Computed values

r2SCAN+rVV10 predicts that orthorhombic AgBaScSe3 (space group Cmcm, No. 63) has a formation enthalpy of -1.67 eV/atom.

r2SCAN+rVV10 predicts that WOI3 (space group P42/mnm) has a formation enthalpy of -0.77 eV/atom.

DFT-r2SCAN predicts that hexagonal Ta3Os3SiB2 (space group P-62m, No. 189) has a formation enthalpy of -0.56 eV/atom.

DFT-r2SCAN gives hexagonal U3TiGe5 (space group P63/mcm, No. 193) a formation enthalpy of -0.55 eV/atom.

DFT-PBEsol predicts that cubic Ti3Ru (space group Fm-3m, No. 225) has a formation enthalpy of -0.28 eV/atom.

DFT-r2SCAN gives cubic MnCoIrSi (space group F-43m, No. 216) a formation enthalpy of -0.57 eV/atom.

DFT-r2SCAN predicts that trigonal Li7Mn3N6 (space group P-31m, No. 162) has a formation enthalpy of -0.51 eV/atom.

DFT-r2SCAN gives monoclinic NaPS3 (space group P21, No. 4) a formation enthalpy of -0.69 eV/atom.